Calculated properties

LAK on r2SCAN geometries run on amorphous oxide of In and Ga in the atomic ratio 1:2, O atom (bonded to 3 Ga; to 1 In and 3 Ga without the defect; 2.57 Å from the defect) at interstitial H (charge -1; as H on metal; nearest metals Ga at 1.6 Å, In at 2.1 Å, Ga at 2.8 Å, Ga at 2.8 Å and Ga at 2.8 Å) (remark: such values missed their lab check; a learned potential made the glass; usually not the lowest form at this charge) finished: ¹⁷O C_Q = 3.81 MHz
r²SCAN run on amorphous oxide of In and Zn in the atomic ratio 1:2, O atom (bonded to 4 Zn at 1.92 to 2.00 Å), pristine, quenched model 3 (remark: such values missed their lab check; a learned potential made the glass) finished: ¹⁷O C_Q = 0.61 MHz, quadrupole asymmetry parameter η = 0.88
LAK on r2SCAN geometries run on a-InGaZnO (In:Ga:Zn = 1:4:1), O atom (bonded to 1 In and 3 Zn; 3.62 Å from the defect) at interstitial H (charge -1; as H on metal; nearest metals Ga at 1.6 Å, Zn at 2.4 Å, Ga at 2.8 Å, Zn at 2.9 Å and Ga at 3.0 Å) (remark: such values missed their lab check; a learned potential made the glass; usually not the lowest form at this charge) finished: ¹⁷O C_Q = 2.06 MHz
LAK on r2SCAN geometries run on amorphous oxide of In and Zn in the atomic ratio 1:5, O atom (bonded to 1 In and 3 Zn; 3.67 Å from the defect) at interstitial H (charge +1; as a hydroxyl; nearest metals Zn at 2.2 Å, Zn at 2.3 Å, Zn at 2.5 Å, Zn at 2.8 Å and Zn at 2.9 Å) (remark: such values missed their lab check; a learned potential made the glass) finished: ¹⁷O C_Q = 1.78 MHz
HSE06 on r2SCAN geometries run on a-InGaZnO (In:Ga:Zn = 2:1:3), O atom (bonded to 2 In and 2 Zn; 3.49 Å from the defect) at interstitial H (charge -1; as a hydroxyl; nearest metals Zn at 2.4 Å, Ga at 2.4 Å, In at 2.6 Å, In at 2.8 Å and Zn at 3.0 Å) (remark: such values missed their lab check; a learned potential made the glass; metals trap two of the electrons, and in HSE06 such forms are almost never as stable as charge +1) finished: ¹⁷O C_Q = 2.13 MHz
LAK on r2SCAN geometries run on amorphous oxide of Ga and Zn in the atomic ratio 5:1, O atom (bonded to 2 Ga and 1 Zn; 3.89 Å from the defect) at interstitial H (charge -1; as H on metal; nearest metals Ga at 1.6 Å, Ga at 2.1 Å, Ga at 2.5 Å, Ga at 3.0 Å and Ga at 3.7 Å) (remark: such values missed their lab check; a learned potential made the glass; usually not the lowest form at this charge; includes a lasting rearrangement of the glass) finished: ¹⁷O C_Q = 4.60 MHz
LAK on r2SCAN geometries run on amorphous oxide of Ga and Zn in the atomic ratio 1:5, O atom (bonded to 1 Ga and 2 Zn; 2.79 Å from the defect) at an O vacancy (charge +2; the missing O was bonded to 1 Ga and 3 Zn; nearest metals Zn at 2.3 Å, Zn at 2.4 Å, Zn at 2.5 Å, Ga at 3.1 Å and Zn at 3.4 Å) (remark: such values missed their lab check; a learned potential made the glass; includes a lasting rearrangement of the glass) finished: ¹⁷O C_Q = 5.48 MHz
LAK on r2SCAN geometries run on a-InGaZnO (In:Ga:Zn = 10:1:1), O atom (bonded to 3 In and 1 Ga; 2.62 Å from the defect) at an O vacancy holding two H (charge 0; as two H on metals; the missing O was bonded to 3 In and 1 Ga; nearest metals Ga at 1.8 Å, In at 2.3 Å, In at 2.4 Å, In at 2.5 Å and In at 3.6 Å) (remark: such values missed their lab check; a learned potential made the glass; includes a lasting rearrangement of the glass) finished: ¹⁷O C_Q = -1.41 MHz
LAK on r2SCAN geometries run on a-InGaZnO (In:Ga:Zn = 3:2:1), O atom (bonded to 3 In and 1 Ga; 3.70 Å from the defect) at interstitial H (charge +1; as a hydroxyl; nearest metals Ga at 2.5 Å, In at 2.6 Å, Ga at 2.6 Å, In at 2.7 Å and In at 2.8 Å) (remark: such values missed their lab check; a learned potential made the glass) finished: ¹⁷O C_Q = -1.47 MHz
HSE06 on r2SCAN geometries run on amorphous oxide of In and Zn in the atomic ratio 2:1, O atom (bonded to 3 In and 1 Zn at 2.04 to 2.28 Å) (the higher in coupling of 2 such), pristine, quenched model 7 (remark: such values missed their lab check; a learned potential made the glass) finished: ¹⁷O C_Q = 2.69 MHz
r²SCAN run on amorphous oxide of In and Ga in the atomic ratio 1:5, O atom (bonded to 3 Ga at 1.85 to 2.10 Å) (the lower in coupling of 2 such), pristine, quenched model 6 (remark: such values missed their lab check; a learned potential made the glass) finished: ¹⁷O C_Q = 4.29 MHz, quadrupole asymmetry parameter η = 0.85
HSE06 on r2SCAN geometries run on amorphous In-Ga-Zn oxide (In:Ga:Zn = 2:3:1), O atom (bonded to 4 In at 2.17 to 2.23 Å), defect-free, quenched sample 7 (remark: such values missed their lab check; a learned potential made the glass) finished: ¹⁷O C_Q = 1.04 MHz
HSE06 on r2SCAN geometries run on amorphous In-Ga-Zn oxide (In:Ga:Zn = 4:2:3), O atom (bonded to 3 In and 1 Zn; 3.60 Å from the defect) at an O vacancy (charge +2; the missing O was bonded to 2 In, 1 Ga and 1 Zn; nearest metals In at 2.1 Å, Zn at 2.3 Å, Ga at 2.5 Å, In at 2.7 Å and In at 3.4 Å) (remark: such values missed their lab check; a learned potential made the glass) finished: ¹⁷O C_Q = -1.73 MHz
HSE06 on r2SCAN geometries run on amorphous form of Ga2O3, O atom (bonded to 3 Ga; 3.65 Å from the defect) at an O vacancy holding one H (charge -1; as H on metal; the missing O was bonded to 3 Ga; nearest metals Ga at 1.6 Å, Ga at 1.9 Å, Ga at 2.1 Å, Ga at 3.2 Å and Ga at 3.4 Å) (remark: such values missed their lab check; a learned potential made the glass; metals trap two of the electrons) finished: ¹⁷O C_Q = 5.69 MHz
HSE06 on r2SCAN geometries run on amorphous In-Ga-Zn oxide (In:Ga:Zn = 1:3:6), O atom (bonded to 1 In, 1 Ga and 2 Zn; 3.33 Å from the defect) at an O vacancy (charge 0; the missing O was bonded to 1 Ga and 3 Zn; nearest metals Ga at 1.4 Å, Zn at 1.7 Å, Zn at 1.8 Å, Zn at 2.5 Å and Zn at 3.5 Å) (remark: such values missed their lab check; a learned potential made the glass) finished: ¹⁷O C_Q = -2.73 MHz
r²SCAN run on amorphous In-Ga oxide (In:Ga = 3:1), O atom (neighbours Ga at 1.87 Å (which has 5 O), Ga at 1.92 Å (4 O), In at 2.33 Å (6 O), In at 2.45 Å (6 O); 1.84 Å from the defect) at an O vacancy (charge +2; the missing O was bonded to 3 In and 1 Ga; nearest metals In at 2.1 Å, Ga at 2.4 Å, In at 2.5 Å, In at 2.7 Å and Ga at 3.3 Å) (remark: such values missed their lab check; a learned potential made the glass) finished: ¹⁷O C_Q = 5.08 MHz, quadrupole asymmetry parameter η = 0.28
r²SCAN run on amorphous oxide of Ga and Zn in the atomic ratio 2:1, O atom (bonded to 2 Ga and 1 Zn at 1.85 to 2.00 Å) (the lower in coupling of 2 such), pristine, quenched model 8 (remark: such values missed their lab check; a learned potential made the glass; the sign means little, as η is near 1) finished: ¹⁷O C_Q = 5.00 MHz, quadrupole asymmetry parameter η = 0.99
HSE06 on r2SCAN geometries run on a-InGaZnO (In:Ga:Zn = 3:1:1), O atom (bonded to 2 In and 1 Ga; 3.90 Å from the defect) at an O vacancy (charge +2; the missing O was bonded to 2 In and 2 Zn; nearest metals Zn at 2.2 Å, In at 2.5 Å, Zn at 2.6 Å, In at 2.7 Å and Zn at 3.6 Å) (remark: such values missed their lab check; a learned potential made the glass) finished: ¹⁷O C_Q = 6.30 MHz
LAK on r2SCAN geometries run on amorphous oxide of In and Ga in the atomic ratio 2:1, O atom (bonded to 3 In; 3.92 Å from the defect) at interstitial H (charge -1; as H on metal; nearest metals Ga at 1.7 Å, In at 1.9 Å, Ga at 3.0 Å, In at 3.2 Å and In at 3.4 Å) (remark: such values missed their lab check; a learned potential made the glass; the structure isn't a minimum in HSE06; usually not the lowest form at this charge) finished: ¹⁷O C_Q = 2.53 MHz
r²SCAN run on a-InGaZnO (In:Ga:Zn = 2:1:2), O atom (bonded to 2 In and 2 Zn; to 2 In and 1 Zn without the defect; 3.46 Å from the defect) at an O vacancy (charge +2; the missing O was bonded to 1 In, 1 Ga and 1 Zn; nearest metals Ga at 1.9 Å, Zn at 2.0 Å, In at 2.6 Å, Ga at 3.3 Å and Ga at 3.3 Å) (remark: such values missed their lab check; a learned potential made the glass; includes a lasting rearrangement of the glass) finished: ¹⁷O C_Q = -1.91 MHz, quadrupole asymmetry parameter η = 0.78
LAK on r2SCAN geometries run on amorphous oxide of In and Zn in the atomic ratio 5:1, O atom (bonded to 2 In and 1 Zn; 3.80 Å from the defect) at interstitial H (charge -1; as a hydroxyl; nearest metals Zn at 2.3 Å, Zn at 2.6 Å, In at 2.7 Å, In at 2.7 Å and In at 3.0 Å) (remark: such values missed their lab check; a learned potential made the glass; it may ionize in a larger cell; metals trap two of the electrons, and in HSE06 such forms are almost never as stable as charge +1; includes a lasting rearrangement of the glass) finished: ¹⁷O C_Q = 3.11 MHz
HSE06 on r2SCAN geometries run on a-InGaZnO (In:Ga:Zn = 1:1:2), O atom (bonded to 1 In, 1 Ga and 2 Zn; to 1 In and 2 Zn without the defect; 2.49 Å from the defect) at an O vacancy with one H 4.8 Å away (charge -1; as H on metal; the missing O was bonded to 1 In and 2 Zn; the metals nearest to the vacant site are In at 1.4 Å, Zn at 2.0 Å, Zn at 2.5 Å, Zn at 3.1 Å and Zn at 3.3 Å) (remark: such values missed their lab check; a learned potential made the glass; metals trap two of the electrons, and in HSE06 such forms are almost never as stable as charge +1) finished: ¹⁷O C_Q = -1.64 MHz
r²SCAN run on a-InGaZnO (In:Ga:Zn = 5:1:6), O atom (bonded to 2 In and 1 Zn; 3.68 Å from the defect) at an O vacancy holding one H (charge +1; as H on metal; the missing O was bonded to 3 In and 1 Zn; nearest metals Zn at 2.0 Å, In at 2.3 Å, In at 2.4 Å, In at 2.8 Å and In at 2.8 Å) (remark: such values missed their lab check; a learned potential made the glass) finished: ¹⁷O C_Q = 5.49 MHz, quadrupole asymmetry parameter η = 0.30
HSE06 on r2SCAN geometries run on amorphous oxide of In and Ga in the atomic ratio 1:1, O atom (bonded to 2 In and 1 Ga at 1.86 to 2.11 Å), pristine, quenched model 8 (remark: such values missed their lab check; a learned potential made the glass) finished: ¹⁷O C_Q = 5.04 MHz